Simulation summary

1. gaseous WCl5, name: tungsten pentachloride: ωB97X-D3(BJ) smallest tungsten–chlorine internuclear separation (central atom to ligand) 2.218 Å, longest W(center)–Cl(ligand) distance 2.297 Å, smallest Cl–W–Cl bond angle 89 deg, ∠(Cl–W–Cl)_max 177 deg